Computed values

compound	space group	functional	energy of mixing from Sr2Ta2O7 and Pb2Ta2O7 in the C2/m structure [meV/atom]
SrPbTa2O7	C2	hybrid DFT (HSE06)	-2.509